We ran HSE06-D3//r²SCAN+rVV10 on Si₂Cl₆ on an isolated monolayer of MoS₂ (molecularly adsorbed at 0.72 per nm²) (remark: not checked against measurements) and found that its adsorption energy (negative if bound) is -0.81 eV.

When the initial uptake of TiCl4 after the inhibitor acetic acid (100 Pa; a layer with a one-molecule gap in each cell wherever it stays) on clean TiN(100) vs. amorphous Si₃N₄ (4.3 NH₂/nm², 4.3 NH/nm²) (precursor pressure of 10 Pa) is calculated with transition-state theory on r²SCAN+rVV10 (no better than guessing on published processes) (remark: this method missed its lab check on sticking probabilities; first steps on ideal surfaces, not a film's selectivity; one patch of a glass that a learned potential made; the limits are for a further step that takes 1 s or no time; the slab has a lower form; this approach missed its lab check on selectivity; uptake on TiN(100) is rough), the lower limit of log10 of the uptake rate on TiN(100) over that on Si3N4 (250 °C) is -2.9, the lower limit of log10 of the uptake rate on TiN(100) over that on Si3N4 (350 °C) is -2.4, the upper limit of log10 of the uptake rate on TiN(100) over that on Si3N4 (250 °C) is 2.5 and the upper limit of log10 of the uptake rate on TiN(100) over that on Si3N4 (350 °C) is 2.8.

When the Ru(C₂H₅)Cl₃* + H* → RuCl₃* + C₂H₆* step on the (0001) surface of Ru is calculated with harmonic transition-state theory on r²SCAN+rVV10//rev-vdW-DF2 (remark: the same calculation in rev-vdW-DF2 missed its lab check on barriers; only an estimate, as no saddle converged; further bonds break past the saddle), the log10 of the forward rate constant in s⁻¹ (200 °C, per site at unit coverages) is 3.7, the log10 of the forward rate constant in s⁻¹ (300 °C, per site at unit coverages) is 5.5, the log10 of the forward rate constant in s⁻¹ (400 °C, per site at unit coverages) is 6.8 and the log10 of the backward rate constant in s⁻¹ (300 °C, per site at unit coverages) is 10.4.

We ran r²SCAN+rVV10 on the band of the symmetric N-H stretch of weakly hydrogen-bonded NH2 bonded to Al (3 modes per cell) at the reacting site after the step N-H* + HfCl4 → N-HfCl3* + HCl on NH₂/H-terminated AlN(101̄0) (one NH₂ on each surface Al, one H on each surface N) (supercell cross-section 0.9 nm²) (remark: noisy force constants; the product may have lower forms) and found that its harmonic wavenumber (intensity-weighted mean) is 3472 cm-1 and its harmonic wavenumber with D in place of H is 2515 cm-1.

When Zr substituting for Al at the Σ3 (112)[1-10] symmetric tilt grain boundary in CsCl-type NiAl (substituting for Al 3.6 Å from the boundary plane, one solute atom per 0.80 nm²) is calculated with r2SCAN meta-GGA (remark: not checked against measurements), the segregation energy from a substitutional site in bulk NiAl (negative if bound) is 0.05 eV.

We ran PBE0-D3(BJ)/SMD//B3LYP-D4 on Hf-N scission by HF₂⁻ at an oxidized Hf nitride surface (aqueous, cluster model Hf(OH)₃-NH₂) (3 additional explicit H₂O, etchant at 1 mol L⁻¹, path starting with binding of the new group at the metal center) (remark: this method missed its lab check; includes the metal's uptake of water; the metal may hold too few waters) and found that its Gibbs energy of the reactant complex relative to the separated reactants (25 °C) is -103.9 kJ/mol, its Gibbs energy of the first transition state relative to the separated reactants (Hf-F forms, 25 °C) is -66.8 kJ/mol, its Gibbs energy of the first intermediate relative to the separated reactants (with the bond whole and a new group other than water on the metal, 25 °C) is -140.9 kJ/mol, its Gibbs energy of the second transition state relative to the separated reactants (Hf-F forms, 25 °C) is -100.2 kJ/mol, its Gibbs energy of the second intermediate relative to the separated reactants (with the bond whole and a new group other than water on the metal, 25 °C) is -170.7 kJ/mol and its Gibbs energy of the third transition state relative to the separated reactants (Hf-N breaks, 25 °C) is -119.9 kJ/mol.

We ran LAK on r²SCAN geometries on an O atom (bonded to 1 In and 2 Ga; 3.08 Å from the defect) at interstitial H (charge +1; as a hydroxyl; nearest metals In at 2.6 Å, In at 2.6 Å, In at 2.7 Å, Ga at 2.8 Å and Ga at 2.8 Å) in InGaZnO₄ (amorphous, low density, 5.53 g/cm³) (remark: such values missed their lab check; a learned potential made the glass; includes a lasting rearrangement of the glass) and found that its quadrupole coupling C_Q of ¹⁷O is 5.14 MHz.

When a W interstitial in hexagonal GaN (minimum-energy configuration at every charge state) is calculated with DD-r²SCAN (remark: not checked against measurements), the relaxation volume (charge +3, Fermi level at the valence band top) is 20.7 Å³, the relaxation volume (charge +3, Fermi level at the conduction band bottom) is 38.8 Å³, the slope of the formation energy with tensile biaxial strain in the (001) plane (charge +3, Fermi level at the valence band top) is -515 meV/%, the slope of the formation energy with tensile strain under uniaxial stress along [100] (charge +3, Fermi level at the valence band top, minimum over orientations) is -190 meV/% and the slope of the formation energy with tensile strain under uniaxial stress along [100] (charge +3, Fermi level at the valence band top, maximum over orientations) is -165 meV/%.

We ran r²SCAN+rVV10 on the reaction H* → H(g) (desorption of a radical) at a surface As atom on otherwise bare β2(2×4)-reconstructed GaAs(001) surface (a neighbouring As bears nothing, the dimer is a top one, 2.55 nm² cell) and found that its length of the As-H bond before it breaks is 1.51 Å.

We ran ωB97M-V//r²SCAN+rVV10 on NF₃ on trimethylsilylated α-cristobalite SiO₂(101) (2.4 OSiMe3 and 2.4 OH per nm²) (molecularly adsorbed at 0.61 per nm²) (remark: not checked against measurements; one of several forms of this termination; at best metastable, as a reacted form is lower in r2SCAN+rVV10) and found that its adsorption energy (negative if bound) is -0.28 eV.

When the reaction Cu(dmap)2* → Cu(dmap)* + dmap* on Al-terminated θ-CuAl2(001) (dmap: 1-dimethylamino-2-propoxide) is calculated with RPBE//rev-vdW-DF2 (remark: this method puts whole depositions too far uphill), the reaction energy (each species adsorbed separately) is -1.04 eV.

We ran rev-vdW-DF2//r²SCAN+rVV10 on NMe2Pr adsorbed on hydroxylated α-Al2O3(0001), with 15.3 bridging OH per nm² (molecularly adsorbed at 0.73 per nm²) (remark: not checked against measurements) and found that its adsorption energy (negative if bound) is -0.73 eV.